First-principles data

formula, space group, system, theory, calculated energy gap [eV]
cubic Nb3Mo5, Im-3m, -, DFT (PBEsol), 0.00
monoclinic Ba2Ca7Se3Te6, Cm, -, MS1, 2.03
tetragonal SrMgGaGe2, I-4m2, -, HSE12s, 0.00
tetragonal Y2CoAl4Ge2, I4/mmm, -, HSE06 hybrid DFT, 0.00
tetragonal TiCoNi6, P4/mmm, -, r2SCAN meta-GGA, 0.00
Ba2CdAsBi, Cmc21, "(110) surface, 4.6 Å film", HSE06 hybrid DFT, 1.20
monoclinic Sr2GeNAs(010), P2_1/m, thickness t = 7.9 Å, DFT-LDA, 0.26
Ba3AuAg3, -, "(100) film, about 11 Å thick, orientation given in the ordered crystal's axes, with zinc in place of the outermost silver", HSE06 hybrid DFT, 0.00